Calculated properties

According to rev-vdW-DF2, HCl* → Cl* + H*, CoAl(110), Al/Co-terminated, 7.7 Cl·nm⁻² pre-adsorbed (0.91 nm² of surface per periodic cell) (remark: the saddle is mainly another motion than the bond's breaking) has a Cl-H separation at the saddle point for the dissociating bond of 1.34 Å, an imaginary frequency of the transition state (magnitude, rigid slab) of 122 1/cm, a net QTAIM charge on the adsorbate in the transition state of -0.05 e and a ZPE correction to E_a,fwd of -0.04 eV.
According to rev-vdW-DF2, HCl(ads) → Cl(ads) + H(ads) on IrSi(011) (Si termination, axes b < a < c) with 10.2 P nm⁻² preadsorbed (1.57 nm² of surface per periodic cell) (remark: the surface itself rearranges) has a Cl-H separation at the saddle point for the dissociating bond of 1.57 Å, an imaginary frequency of the transition state (magnitude, rigid slab) of 699 1/cm, a net QTAIM charge on the adsorbate in the transition state of -0.27 e and a ZPE correction to E_a,fwd of -0.09 eV.